Calculated properties

a germanium vacancy close to the interface between SiO<sub>2</sub> and Si<sub>0.75</sub>Ge<sub>0.25</sub>(110) strained to the Si lattice constant (Si<sub>0.75</sub>Ge<sub>0.25</sub> side of interface 2, depth 4.6 Å, 4 Si first neighbours) was studied in hybrid DFT (HSE06) (remark: one site in one model; a metastable level; the defect moves or rebonds away from this site; a nearby site is lower; a lower state of another sort isn't counted; this method missed its lab check), where its trap energy E<sub>T</sub> − E<sub>V</sub> for the +1/0 transition, with respect to the Si<sub>0.75</sub>Ge<sub>0.25</sub> valence band equals 0.46 eV, its CTL (+1/0) depth below the Si<sub>0.75</sub>Ge<sub>0.25</sub> CBM equals 0.44 eV, its defect level (+1/0) above E<sub>V</sub> of a-SiO<sub>2</sub> equals 4.32 eV and its E<sub>c</sub> − E(+1/0), amorphous SiO<sub>2</sub> equals 3.16 eV.